{"compound": "interstitial H near the SiO2/4H-SiC interfaces on both polar faces (model 3)", "system": "1.7 Å into the 4H-SiC from interface 1, the Si face, (0001), of 4H-SiC against SiO2, bonded to 1 C at charge +1, bonded to 3 Si at charge -1", "method": "TASK", "remark": "one site in one model; a metastable level in HSE06; the same calculation in HSE06 missed its lab check", "position of the +1/0 charge transition level relative to the valence-band maximum of 4H-SiC [eV]": 2.21, "position of the 0/-1 charge transition level relative to the valence-band maximum of 4H-SiC [eV]": 1.19}
{"compound": "a-Ru54Ta36C10", "system": "melted and then quenched", "method": "PBEsol", "remark": "a learned potential made the glass", "typical nearest-neighbor distance r_NN among C atoms [angstrom]": 3.31, "representative nearest-Ta distance for C atoms [angstrom]": 2.17, "representative nearest-Ru distance for C atoms [angstrom]": 2.04, "typical nearest-neighbor distance r_NN among Ta atoms [angstrom]": 2.95, "representative nearest-Ru distance for Ta atoms [angstrom]": 2.56, "typical nearest-neighbor distance r_NN among Ru atoms [angstrom]": 2.58}
{"compound": "amorphous Ga-Zn oxide (Ga:Zn = 5:1)", "system": "Ga atom (bonded to 4 O; 2.32 Å from the defect) at an O vacancy with two H 2.7 and 4.2 Å away (charge +2; as one H on metal and a hydroxyl; the missing O was bonded to 3 Ga; the metals nearest to the vacant site are Ga at 2.0 Å, Ga at 2.1 Å, Ga at 2.4 Å, Ga at 2.8 Å and Ga at 3.4 Å)", "method": "HSE06 on r²SCAN geometries", "remark": "such values missed their lab check; a learned potential made the glass", "⁷¹Ga C_Q [MHz]": -15.3}
{"compound": "amorphous In-Ga-O with In:Ga = 1:1", "system": "O atom (bonded to 2 In and 1 Ga; 3.86 Å from the defect) at interstitial H (charge -1; as a hydroxyl; nearest metals Ga at 2.3 Å, Ga at 2.6 Å, In at 2.6 Å, Ga at 2.6 Å and In at 2.7 Å)", "method": "LAK on r²SCAN geometries", "remark": "such values missed their lab check; a learned potential made the glass; metals trap two of the electrons, and in HSE06 such forms are almost never as stable as charge +1; includes a lasting rearrangement of the glass", "C_Q(¹⁷O) [MHz]": 4.94}
{"compound": "bare Rh(111)", "system": "ordered monolayer of C6H6O (R-OH → RO* + ½ H2, R = phenyl), 4.6 molecules per nm², 2 per cell", "method": "r²SCAN+rVV10 on rev-vdW-DF2 geometries", "remark": "this kind of calculation missed its lab check; such changes were mostly too negative", "change in work function after coating (Δφ) [eV]": -1.33}
{"compound": "initially bare CoSi2(111), ending in a Si-Co-Si trilayer, after adsorbing 0.9 S per nm²", "system": "1.10 nm² cell", "method": "r²SCAN+rVV10", "remark": "from a provisional projection", "back-bond strength as mean ICOHP before modification, Co–Si bonds that stay intact at surface Co bonding to 1 added S [eV]": -2.06, "post-modification mean ICOHP of surviving back bonds to Si at surface Co bonded to 1 added S [eV]": -1.81}
{"compound": "reaction Co(CO)3(NO)* → Co(CO)2(NO)* + CO* on Al/Co-terminated CoAl(110) precovered with 3.3 C2H5 per nm²", "system": "supercell area of 0.91 nm²", "method": "r²SCAN+rVV10//rev-vdW-DF2", "remark": "the same calculation in rev-vdW-DF2 missed its lab check on clean surfaces' barriers; the energy of spin polarization is rev-vdW-DF2's; the saddle has no imaginary mode on a rigid slab; the slab's lower magnetic state isn't used; further bonds break past the saddle", "activation barrier relative to the adsorbed reactant [eV]": 0.27}
{"compound": "GeH4 adsorbed on bare GaN(10-10)", "system": "coverage 1.01 per nm², intact", "method": "r²SCAN+rVV10", "remark": "at best metastable, as a reacted form is lower in r2SCAN+rVV10", "surface deformation energy [eV]": 0.04, "E(adsorbate in adsorbed geometry) − E(relaxed free adsorbate) [eV]": 0.06, "ΔE_int of the deformed adsorbate and slab [eV]": -0.61, "non-local dispersion part of the adsorption energy [eV]": -0.19, "zero-point energy change upon adsorption (ΔZPE) [eV]": 0.03, "highest-frequency harmonic mode of the adsorbate [cm⁻¹]": 2214}
{"compound": "Ni(cyclo-CCHCHCHCH)(CH2CHCH2) adsorbed on the Al termination of NiAl(100)", "method": "rev-vdW-DF2", "remark": "an adsorbate's ring lies on the surface, and has nearly left its metal", "sum of net atomic Bader charges over the adsorbate [e]": -3.08, "ΔΦ upon adsorption (1 adsorbate per 1.0 nm²) [eV]": -0.53, "harmonic ν_max of the adsorbate [cm⁻¹]": 3086}
{"compound": "clean Si(100) with a buckled-dimer p(2×2) reconstruction", "system": "reaction H2O → OH* + H* (dissociative adsorption), cell area 1.18 nm²", "method": "RPBE//r²SCAN+rVV10", "remark": "r2SCAN+rVV10 missed its lab check on barriers; the path was followed in a higher electronic state", "barrier height ΔE‡ referenced to the adsorbed reactant state [eV]": 0.32, "TS energy relative to isolated reactants [eV]": -0.13, "activation barrier for the reverse reaction [eV]": 1.71}
{"compound": "Si(NHSiH3)F2-NHSiH3 + NH4⁺/HF2⁻ reaction in water (Si–N cleavage, silicon nitride cluster model)", "system": "3 more waters included explicitly, 1 mol dm⁻³ etchant with its components already associated, proceeds associatively, not by the lowest path found", "method": "ωB97M-V/C-PCM//B3LYP-D4", "remark": "this method missed its lab check; ωB97M-V's Si-N barriers are far below those from measured etch rates", "Gibbs energy of activation at 25 °C taken as the largest increase from the reactants or any preceding minimum [kJ/mol]": 38.4}
{"compound": "initially bare (110) surface of rutile SnO2 after exchanging 0.8 oxygen atoms per square nanometer for 2 fluorine atoms apiece", "system": "reaction O(surface) + 2 HF(g) → 2 F(surface) + H2O(g), 1.29 nm² supercell", "method": "RPBE//r²SCAN+rVV10", "remark": "not checked against measurements; sensitive to the slab's thickness", "average reaction energy from zero to this coverage [eV]": -1.51}
{"compound": "beta-Si3N4", "system": "C substituting for Si complexed with Ti substituting for Si, total spin moment of 0 μB in the -2 charge state and 1 μB in the -3 charge state, with a metastable structure in the -2 charge state", "method": "HISS", "remark": "it has rearranged away from the named sites; such values missed their lab check", "vertical emission energy for recombination of a conduction band electron with the defect in charge state -2 [eV]": 1.22, "Franck-Condon photoionization energy for electron release from charge -3 [eV]": 2.78, "vertical transition energy for radiative hole capture, initial charge state -3 [eV]": 3.84, "E_opt (vertical), hole photoionization to the valence band from charge -2 [eV]": 5.40}
{"compound": "N_O near the interface of the SiO2-capped polar faces of Al0.25Ga0.75N", "system": "2.2 Å into the a-SiO2 layer from interface 1 with the (0001) metal face of Al0.25Ga0.75N, bonded to 2 Si", "method": "HSE06", "remark": "one site in one model", "total spin magnetic moment (q = +2) [μB]": 1, "shortest bond distance from the N atom, to a neighbouring O, charge state +2 [angstrom]": 1.299, "Q(N) from IAO analysis, charge state +2 [e]": -0.35, "largest atomic Hirshfeld spin population, on N, charge state +2 [μB]": 0.49}
{"compound": "wurtzite AlN with Mg on 16.7% of the cation sites and Ti on 16.7% of the cation sites", "system": "(0001) film at +1% biaxial strain, one quasi-random Al32Mg8Ti8N48 cell, uniform polarization reversal through the layered hexagonal structure", "method": "HSE06 on r²SCAN+rVV10 geometries", "remark": "not checked against measurements", "ferroelectric switching barrier [meV per formula unit]": 186.9}
{"compound": "amorphous InGaZnO_x (In/Ga/Zn molar ratio 4/2/3)", "system": "In atom (bonded to 5 O; 3.20 Å from the defect) at an O vacancy with one H 3.7 Å away (charge -1; as H on metal; the missing O was bonded to 1 In, 1 Ga and 2 Zn; the metals nearest to the vacant site are Zn at 1.6 Å, In at 2.0 Å, In at 2.2 Å, Zn at 2.3 Å and Ga at 3.0 Å)", "method": "r2SCAN", "remark": "not checked against measurements; a learned potential made the glass; it may ionize in a larger cell; metals trap two of the electrons, and in HSE06 such forms are almost never as stable as charge +1; without the cell's charged background, about 0.2 eV higher per unit of positive charge; with the core hole its sign may differ", "In 1s BE shift (initial state only) vs. mean In BE of the defect-free film [eV]": 0.27, "initial-state In 1s core-level shift (CLS) from the same atom's binding energy in the pristine structure [eV]": -0.35}
{"compound": "densified SiO2 glass", "system": "reaction Si-O + H2 → Si-H + H-O of one molecule with one Si-O bond, one representative site, d(Si–O) = 1.62 Å, ∠Si–O–Si = 137°, attacked Si bound to 4 O, leaving O to 2 Si", "method": "PBE0-D3(BJ) on r²SCAN+rVV10 geometries", "remark": "not checked against measurements; the glass is a bond-switching model", "insertion energy of the intact molecule from the gas phase to a site beside the bond in the empty glass [eV]": 0.41}
{"compound": "PdSi", "space_group": "Pnma", "system": "MnP-type structure, axes b < a < c, in tension along [001], other stresses relaxed", "method": "RPBE", "remark": "the same calculation in r2SCAN missed its lab check", "ideal tensile strength (first maximum of the true stress) [GPa]": 9.76}
{"compound": "amorphous InGaZnO_x (In/Ga/Zn molar ratio 3/2/1)", "system": "O atom (bonded to 2 In and 1 Ga at 1.83 to 2.13 Å) (the lower in coupling of 2 such), quenched sample no. 5, free of defects", "method": "r2SCAN", "remark": "such values missed their lab check; a learned potential made the glass", "C_Q(¹⁷O) [MHz]": 4.52, "EFG tensor asymmetry": 0.36}
{"compound": "gas-phase dissociation InCl(NMe2)⁺ (in loosely held pieces) → InCl + NMe2⁺ (rearranged)", "method": "ωB97M-V//ωB97X-D3(BJ)", "remark": "not checked against measurements", "reaction energy for dissociation at 0 K [eV]": 0.94}
{"compound": "t-Hf0.5Zr0.5O2:Sr (P42/nmc) with 6.25% Sr on the cation sublattice and 3.12% charge-compensating V_O on the O sublattice", "system": "polar-phase (001) in-plane lattice, ε_∥ = +2%, this phase in its lowest-energy epitaxial orientation, single quasirandom Hf15Zr15Sr2O62 supercell", "method": "r²SCAN+rVV10", "remark": "the tetragonal cell is distorted, and is tetragonal only on average", "effective coordination number (ECN) of Sr": 6.6, "average bond distance of Sr to its bonded neighbors [angstrom]": 2.500, "effective coordination number (ECN) of Hf": 6.2, "average bond distance of Hf to its bonded neighbors [angstrom]": 2.126, "effective coordination number (ECN) of Zr": 6.4, "average bond distance of Zr to its bonded neighbors [angstrom]": 2.153}
{"compound": "the gas-phase silylation CoCl2 + SiH2Cl2 → Co(SiHCl2)Cl + HCl", "method": "transition-state theory with Eckart tunneling on ωB97M-V//ωB97X-D3(BJ)", "remark": "not checked against measurements", "log10 k_HPL at 100 °C (k in cm³/molecule/s)": -30.9, "log10 k_HPL at 200 °C (k in cm³/molecule/s)": -27.1, "log10 k_HPL at 300 °C (k in cm³/molecule/s)": -24.5, "log10 k_HPL at 400 °C (k in cm³/molecule/s)": -22.7}
{"compound": "aqueous oxidation of the Si-Sb bond of Si(OH)3-SbH2 (a cluster model of antimony-doped silicon) by H2O2", "system": "stepwise oxidation mechanism, 3 additional explicit waters, etchant concentration 1 mol/L", "method": "B3LYP-D4/C-PCM", "remark": "this method missed its lab check", "ΔG at 25 °C from the lower to the upper of the two points defining the ωB97M-V barrier [kJ/mol]": 80.1}
{"compound": "bare monoclinic HfO2(-111)", "system": "reaction AlMe2* → AlMe* + Me* (further dissociation; following AlMe3 → AlMe2* + Me*; the grafted Al is bonded to two O of the surface), cell area 1.31 nm²", "method": "r²SCAN+rVV10", "TS bond length of the new C-Hf bond [angstrom]": 2.41, "TS bond length of the scissile Al-C bond [angstrom]": 2.48}
{"compound": "amorphous In-Ga-O with In:Ga = 1:5", "system": "15 O atoms (those within 4 Å of the defect) at an O vacancy (charge +2; the missing O was bonded to 3 Ga; nearest metals Ga at 1.9 Å, Ga at 2.2 Å, Ga at 2.8 Å, Ga at 3.0 Å and Ga at 3.3 Å)", "method": "r2SCAN", "remark": "not checked against measurements; a learned potential made the glass; includes a lasting rearrangement of the glass; without the cell's charged background, about 0.2 eV higher per unit of positive charge", "mean initial-state ΔE_B(O 1s) relative to the same atoms with no defect [eV]": -0.23}
{"compound": "SiH2F adsorbed on the NiSi (010) facet terminated by nickel and silicon (b axis shortest, c axis longest)", "method": "optB88-vdW//rev-vdW-DF2", "remark": "the same calculation in rev-vdW-DF2 missed its lab check; a bond is so stretched that an adsorbate may be little more than its pieces; some starts fell apart, so it may be short-lived", "E_form (ref. HF(g), SiH4(g), H2(g)) [eV]": -2.03}
{"compound": "corundum (Al2O3)", "system": "Tc substituting for Al, q = -1, S = 1/2, approximately C3 symmetry", "method": "HSE06", "net unpaired spin on all aluminum atoms combined [electrons]": 0.02, "net unpaired spin on all oxygen atoms combined [electrons]": 0.16, "net unpaired spin on all technetium atoms combined [electrons]": 0.82}
{"compound": "wurtzite AlN", "space_group": "P63mc", "system": "Mg on Al's site next to Zr on Al's site, charge +1, spin 1/2, about Cs symmetry, nucleus: Zr with 5 N at 2.03 to 2.91 Å, part of the defect, 5.03 Å from the atom with the most spin", "method": "PBEsol on HSE06 geometries", "⁹¹Zr quadrupole coupling constant C_Q [MHz]": -15.0, "net spin within the atom's Voronoi cell [electrons]": 0.004}
{"compound": "InAl3P4", "space_group": "P-43m", "system": "Sb on P's site, an ordered alloy", "method": "HSE06", "remark": "a charge may not be stable", "highest stable charge state [e]": 1, "q_min (lowest stable charge state) [e]": 0.00}
{"compound": "orthorhombic HfSi2", "space_group": "Cmcm", "system": "freestanding NW (wire axis ∥ [001], D = 0.82 nm), 12-atom Hf4Si8 repeat unit, competing non-spin-polarized state", "method": "RPBE on rescaled r²SCAN geometries", "remark": "functionals differ widely on its moments", "relative energy per cell of 12 atoms (reference spin state: largest moment 0.31 μB, sum of moments 0.32 μB) [eV]": 0.018}
{"compound": "H_i defect in amorphous Ga-Sn-Zn oxide, cation ratio Ga:Sn:Zn = 1:2:4", "system": "q = +1, hydroxyl with O–Ga = 1.90 Å and O–Zn = 1.91 Å, next O at 1.82 Å from H", "method": "r2SCAN", "remark": "a learned potential made the glass; this method's wavenumbers just missed their lab check", "harmonic O–H bond-stretching wavenumber [cm⁻¹]": 3383, "O-H bond length [angstrom]": 0.983, "net Bader charge of H [e]": 0.62}
{"compound": "aqueous conversion of [Pb(HSO4)(H2O)5]⁺ (roughly octahedral, singlet, ligand bound by 1 sulfuryl O, protonated at sulfuryl O) to [Pb(HSO4)(H2O)3]⁺ (seesaw, singlet, ligand bound by 1 sulfuryl O, protonated at sulfuryl O)", "system": "balanced by liquid water; ligand, in any protonation state: sulfate", "method": "PBE0-D3(BJ)/SMD//B3LYP-D4 with no outer waters", "remark": "not checked against measurements", "standard Gibbs free energy change at 25 °C [kJ/mol]": -8.8}